Calculated properties

When Si-site Sb at the coincidence heterointerface of CoSi<sub>2</sub>(111) and cubic (3C) SiC(111) with both surfaces terminated by Si (one solute atom per 1.10 nm², matched at 9:13 surface cells, rotated by 13.9°, SiC strained by 1.5% and 1.5%) is calculated with r²SCAN (remark: not checked against measurements; an idealized interface, with no sites tried inside the SiC; includes a transfer of charge that parted faces wouldn't have), the free-surface segregation energy from a substitutional site in bulk CoSi2 (negative if bound) (solute on the SiC fracture surface) is -2.31 eV.

We ran r²SCAN on amorphous TaB<sub>2</sub> with one added Ru atom (relaxed from the largest voids, mean over sites) (remark: a learned potential made the glass) and found that its Bader charge of Ru (at the easiest hop's saddle) is -0.51 e, its Bader volume of Ru (at the easiest hop's saddle) is 15.2 Å³, its magnetic moment of Ru (at the easiest hop's saddle) is 0.0 μB and its distance from Ru to its nearest atom (at the easiest hop's saddle) is 2.05 Å.

When bis(cyclopentadienyl)dihydridomolybdenum adsorbed on a full inhibitor layer of (dimethylamino)trimethylsilane (bound by SiMe3(NMe2) → SiC5H14N* + ½ H2; 2.0 per nm²), less one molecule per cell, on clean molybdenum (110) surface (1.54 nm² cell) is calculated with rev-vdW-DF2//r²SCAN+rVV10 (remark: not checked against measurements), the molecular adsorption energy (negative if bound) is -2.43 eV.

We ran r²SCAN+rVV10 on hydroxyl-terminated cubic bixbyite In<sub>2</sub>O<sub>3</sub>(111) carrying 3.4 bridging OH groups per nm², after 1.1 OH groups per nm² were each replaced by one Br (1.78 nm² cell) and found that its number of broken back bonds in the cell is 0.0.

When a C atom (in C4H11OSi; bonded to 2 H, O and C) of the adsorbed product of the step O-H* + SiMe3(OEt) → O-SiMe2(OEt)* + CH4 on amorphous SiO2 with 4.1 OH per nm² (coverage 0.69 per nm²) is calculated with r²SCAN ΔSCF on r²SCAN+rVV10 geometries (remark: not checked against measurements; one small patch, and a learned potential made the glass; the surface is metastable, as it has a lower form; the product may have lower forms), the core-level C 1s binding-energy shift (relative to C bonded to 2 H, O and C in gaseous SiMe3(OEt)) is 0.02 eV, the initial-state part of the C 1s shift (relative to C bonded to 2 H, O and C in gaseous SiMe3(OEt)) is 0.76 eV and the final-state (screening) part of the C 1s shift (relative to C bonded to 2 H, O and C in gaseous SiMe3(OEt)) is -0.74 eV.

We ran r²SCAN on an O atom (bonded to 2 In and 2 Zn; 3.60 Å from the defect) at interstitial H (charge +1; as a hydroxyl; nearest metals Zn at 2.2 Å, Zn at 2.3 Å, In at 2.4 Å, Zn at 2.8 Å and In at 2.9 Å) in a-In-Zn-O (cation ratio In:Zn = 1:1) (remark: such values missed their lab check; a learned potential made the glass) and found that its quadrupole coupling C_Q of ¹⁷O is 1.47 MHz and its field-gradient asymmetry η is 0.72.

When one Ga atom on defect-free freestanding single-layer 1T-PtS<sub>2</sub> is calculated with r²SCAN+rVV10 (remark: not checked against measurements), the barrier to pass through the sheet from its deepest site is 3.62 eV.

We ran HSE06 on wurtzite GaN:Sc with 25% cation substitution and Sc columns running along the c axis (stress-free, Ga36Sc12N48 cell) (remark: not checked against measurements) and found that its longitudinal sound speed along c at open circuit is 7.55 km/s.

When the Langmuir–Hinshelwood step Zn(C₂H₅)₂F* + RuF₄* → Ru(C₂H₅)F₄* + Zn(C₂H₅)F* on Ru(0001) is calculated with RPBE//rev-vdW-DF2 (remark: only an estimate, as no saddle converged), the activation barrier from the separately adsorbed reactants is 0.36 eV.

When Li on Ga's site in wurtzite GaN (space group P63mc) (charge 0, Cs but nearly C3v symmetry, local vibrational mode: the 3rd highest of 5, mostly of atoms other than the defect's Li, in a phonon gap) is calculated with r²SCAN (remark: its lab check passed, but had no case like this), the harmonic wavenumber is 418 cm-1, the harmonic wavenumber (⁶Li in place of ⁷Li at the defect's Li) is 420 cm-1 and the harmonic wavenumber (¹⁵N in place of ¹⁴N at an N 2.16 Å from the defect's Li) is 409 cm-1.

When an O vacancy holding two H in amorphous In-Ga oxide (In:Ga = 1:2) (mean over sites) is calculated with HSE06 (relaxed in HSE06) + transition-state theory with r²SCAN prefactors (remark: a learned potential made the glass; not checked against measurements; a larger cell would probably lower r2SCAN's barrier at some sites), the log10 of the lowest-barrier hop's rate per second (charge 0, from two H on metals to H2, at 100 °C) is -10.7, the log10 of the lowest-barrier hop's rate per second (charge 0, from two H on metals to H2, at 250 °C) is -3.6 and the log10 of the lowest-barrier hop's rate per second (charge 0, from two H on metals to H2, at 400 °C) is 0.4.

We ran HSE06 on the (V<sub>O</sub> + V<sub>Hf</sub>) complex in ferroelectric orthorhombic HfO<sub>2</sub> (charge -1, spin 1/2, on the O site with 3 Hf at a mean 2.10 Å, about C1 symmetry, nucleus: O with 3 Hf at 2.08 to 2.71 Å and 1 O at 2.22 Å, with the most spin) (remark: this charge is never the stable one; the electron may be partly the host's own) and found that its isotropic ¹⁷O hyperfine coupling a is -43.9 MHz, its axial ¹⁷O hyperfine coupling b (A∥ = a + 2b) is -109 MHz, its quadrupole coupling eQVzz/h of ¹⁷O is -11.3 MHz, its field-gradient asymmetry η is 0.23, its net spin on the atom (in its Voronoi cell) is 0.698 electrons and its net s spin on the atom (in its PAW sphere) is 0.010 electrons.

We ran transition-state theory on optB88-vdW//r²SCAN+rVV10 on the reaction C3H7Cl2Si* + H2O → C3H8Cl2OSi + H* at a full inhibitor layer of trichloro(propyl)silane (bound by Si(nPr)Cl3 + H* → SiC3H7Cl2* + HCl; 2.6 per nm²) on a-Si<sub>3</sub>N<sub>4</sub> slab terminated by NH<sub>2</sub> (4.3 nm⁻²) and NH (4.3 nm⁻²) (1.16 nm² cell, gas at 10 Pa) (remark: r2SCAN+rVV10 missed its lab check on layers' densities and losses; a higher saddle may lie on the way; its edge-sharing tetrahedra may be unusually reactive; one patch of a glass that a learned potential made; the slab has a lower form) and found that its Arrhenius activation energy of the reaction from the adsorbed state (250 °C) is 1.07 eV, its log10 of the rate constant of the reaction from the adsorbed state in s⁻¹ (250 °C) is 0.8, its log10 of the reverse rate constant in s⁻¹ (250 °C) is -1.6 and its log10 of the reaction probability per collision (250 °C) is -11.8.

We ran r²SCAN on an O atom (bonded to 3 In and 1 Ga; 3.46 Å from the defect) at interstitial H (charge +1; as a hydroxyl; nearest metals In at 2.6 Å, In at 2.7 Å, Zn at 2.7 Å, Zn at 2.8 Å and Zn at 3.0 Å) in amorphous 2:1:2 indium-gallium-zinc oxide (remark: such values missed their lab check; a learned potential made the glass; the sign means little, as η is near 1) and found that its quadrupole coupling C_Q of ¹⁷O is 1.87 MHz and its field-gradient asymmetry η is 0.91.

We ran HSE06 ΔSCF on r²SCAN+rVV10 geometries on a Ga atom (bonded to O and 2 C) of gaseous isopropoxodimethylgallium (GaMe2(OiPr)) (isolated molecule) (remark: its lab check passed, but lacked some of these elements) and found that its core-level Ga 2p3/2 binding-energy shift (relative to Ga bonded to 3 C in gaseous GaMe3) is 0.20 eV.

We ran r²SCAN on Al replacing Cu at the Σ5 (310) symmetric tilt boundary about [001] in the θ phase CuAl<sub>2</sub> (one antisite atom per 0.91 nm²) (remark: not checked against measurements) and found that its Rice-Wang change in the work of separation per antisite atom (negative if embrittling) (antisite atom at its most stable site on either fracture surface) is -1.00 eV, its change in the work of separation per area (antisite atom at its most stable site on either fracture surface) is -0.18 J/m² and its free-surface segregation energy from a substitutional site in bulk CuAl2 (negative if bound) (antisite atom at its most stable site on either fracture surface) is -1.03 eV.

We ran DD-PBE0 on amorphous In-Zn-O (In:Zn = 1:5) containing one interstitial N<sub>2</sub> molecule (Fermi level at the conduction band minimum, against N2 gas) (remark: a learned potential made the glass; not checked against measurements; without dispersion) and found that its standard deviation over sites beside voids of the formation energy (charge 0) is 0.45 eV.

When a surface O atom (bonded to H and 2 Al; donating an H bond to O; 2.5 Å below the adsorbate-free surface's top heavy atom) beside intact adsorbed SiF4 on amorphous Al<sub>2</sub>O<sub>3</sub> with a surface OH density of 7.2 nm⁻² (coverage 0.90 per nm²) is calculated with HSE06 ΔSCF on r²SCAN+rVV10 geometries (remark: its lab check passed, but had no case like this; one small patch, and a learned potential made the glass; the surface is metastable, as it has a lower form; a bond of the surface opens), the core-level O 1s binding energy (from the vacuum level of the adsorbate-free surface, calibrated to one measured line) is 538.18 eV and the core-level O 1s binding-energy shift (relative to the substrate's own line) is 2.19 eV.

When the reaction [C2H5O]* + HfCl4 → Cl* + [C2H5O]HfCl3 at a full inhibitor layer of ethanol (bound by EtOH + OH* → C2H5O* + H2O; 4.1 per nm²), less one molecule per cell, on OH-terminated amorphous TiO<sub>2</sub> (4.1 OH nm⁻²) (1.46 nm² cell) is calculated with HSE06-D3(BJ)//r²SCAN+rVV10 (remark: not checked against measurements; in the adsorbed product the ligand only bridges to the surface; one patch of a glass that a learned potential made), the reaction energy (from the separated reactants to the adsorbed products) is -1.96 eV.

When EtSH adsorbed on Si0.5Ge0.5(100)-(2×1), with one Cl on each dimer atom (coverage 0.82 per nm², intact) is calculated with RPBE-D3//r²SCAN+rVV10 (remark: not checked against measurements; one random arrangement of the alloy), the adsorption energy (negative if bound) is -0.23 eV.

We ran r²SCAN+rVV10 with HSE06 band edges on the O<sub>Se</sub> defect in γ-InSe (on the 3a site with 3 In neighbours at a mean 2.65 Å, in the growth that favours it most, with chemical potentials relative to the elements of -3.19 eV for O and -1.31 eV for Se) (remark: not checked against measurements) and found that its formation energy with Fermi level at valence band top (charge 0) is 0.95 eV and its formation energy with Fermi level in mid gap is 0.95 eV.

We ran r²SCAN-D4//PBE0-D3(BJ) on the gas-phase reaction SiF3(NEt2) → SiF2(NEt2) + F and found that its bond dissociation enthalpy at 298 K is 659.8 kJ/mol.

We ran LDA on wurtzite AlN alloyed with Ca and Ti at 8.33% and 8.33% of the cation sites, respectively ((0001) film at 0% biaxial strain, one quasi-random Al40Ca4Ti4N48 cell, single domain) (remark: not checked against measurements) and found that its elastic constant C11 is 331 GPa, its elastic constant C12 is 145 GPa, its elastic constant C13 is 124 GPa, its elastic constant C33 is 283 GPa and its elastic constant C44 is 98 GPa.

When Si in place of one Ti atom in the top plane of the Si/Ti-terminated C54-TiSi2(131) surface (axes a < b < c) is calculated with r²SCAN+rVV10 on rescaled rev-vdW-DF2 geometries (remark: the same calculation in rev-vdW-DF2 missed its lab check on pure metals), the substitution energy (Si taken from solid Si, Ti returned to solid Ti) is 1.53 eV and the segregation energy (from the like site 4.6 Å deep, negative if this site is favored) is -2.67 eV.

We ran LAK on r²SCAN geometries on an O atom (bonded to 1 In and 3 Zn; 2.56 Å from the defect) at interstitial H (charge -1; as H on metal; nearest metals In at 1.9 Å, Zn at 1.9 Å, Zn at 3.0 Å, In at 3.1 Å and In at 3.3 Å) in amorphous 5:1:6 indium-gallium-zinc oxide (remark: such values missed their lab check; a learned potential made the glass; usually not the lowest form at this charge) and found that its quadrupole coupling C_Q of ¹⁷O is -1.45 MHz.

When the SiH(SiH<sub>3</sub>)<sub>2</sub>-H + HO<sub>2</sub>⁻ reaction (aqueous Si-H oxidation, cluster model of Si) (3 further explicit waters, etchant at 1 mol/L, multistep oxidation) is calculated with DLPNO-CCSD(T)/CBS//B3LYP-D4 plus ωB97M-V/SMD solvation (remark: this method missed its lab check), the Gibbs energy barrier at 25 °C (largest rise from the reactants or any minimum reached first) is 71.0 kJ/mol and the log10 of the Eyring rate per bond in s⁻¹ (25 °C, 1 mol/L of etchant) is 0.4.

When gaseous BCl2(OH) (name: dichloro(hydroxy)borane) is calculated with binary-encounter-Bethe (BEB) theory on Hartree-Fock orbitals with an ωB97M-V threshold (remark: not checked against measurements), the total electron-impact ionization cross section at 100 eV is 8.83 Å², the total electron-impact ionization cross section at 200 eV is 7.09 Å², the total electron-impact ionization cross section at 500 eV is 4.19 Å² and the total electron-impact ionization cross section at 1000 eV is 2.55 Å².

When an In atom (bonded to 6 O; 3.76 Å from the defect) at interstitial H (charge -1; as a hydroxyl; nearest metals In at 2.6 Å, Zn at 2.6 Å, Ga at 2.7 Å, Ga at 2.8 Å and In at 3.0 Å) in amorphous form of InGaZnO<sub>4</sub> is calculated with r²SCAN (remark: such values missed their lab check, which had only other elements; a learned potential made the glass; metals trap two of the electrons, and in HSE06 such forms are almost never as stable as charge +1; includes a lasting rearrangement of the glass; the sign means little, as η is near 1), the quadrupole coupling C_Q of ¹¹⁵In is -134 MHz and the field-gradient asymmetry η is 0.90.

We ran LDA on polar orthorhombic (Pca21) ZrO2 ((111) film at 0% biaxial strain, uniform polarization reversal with oxygen crossing the cation planes, through Pbcm) (remark: the same calculation in r2SCAN+rVV10 missed its lab check; real films switch at far lower fields) and found that its intrinsic coercive field from the path's steepest slope (forward) is 14.9 MV/cm and its intrinsic coercive field from the path's steepest slope (backward) is 14.9 MV/cm.

We ran r²SCAN on diffusion of the interstitial C along the Σ3 (112)[1-10] symmetric tilt grain boundary in CsCl-type RuAl (remark: not checked against measurements) and found that its migration barrier (along [1-10]) is 2.22 eV, its migration barrier (along [11-1]) is 2.83 eV, its migration barrier in the easiest direction minus the bulk's is 0.50 eV and its migration barrier in the easiest direction minus the bulk's, plus the segregation energy is -0.88 eV.

When the etch step (*Ge)3GeCl + MeOH(g) → (*Ge)3Ge(OCH3) + HCl(g) (MeOH replacing Cl) on (111) surface of germanium with every outermost atom terminated by a single chlorine atom (1.25 nm² cell) is calculated with transition-state theory on rev-vdW-DF2//r²SCAN+rVV10 (remark: r2SCAN+rVV10 missed its lab check on barriers), the log10 of the rate of crossing the barrier in s⁻¹ (from the gas at 1 Torr, per free site, 25 °C) is -14.4, the log10 of the rate of crossing the barrier in s⁻¹ (from the gas at 1 Torr, per free site, 250 °C) is -8.1, the log10 of the rate of crossing the barrier in s⁻¹ (from the gas at 1 Torr, per free site, 600 °C) is -4.6, the log10 of the rate constant of crossing the barrier in s⁻¹ (from the adsorbed state, 25 °C) is -6.9 and the log10 of the rate constant of crossing the barrier in s⁻¹ (from the adsorbed state, 250 °C) is 0.2.

When polar orthorhombic (Pca21) HfO2 with Si on 6.25% of the cation sites (stress-free, one quasi-random Hf30Si2O64 cell, lowest unconstrained path found for polarization reversal in 32 formula units) is calculated with r²SCAN+rVV10 (remark: not checked against measurements; the path passes a structure below both polar states), the switching barrier is 11.9 meV per formula unit.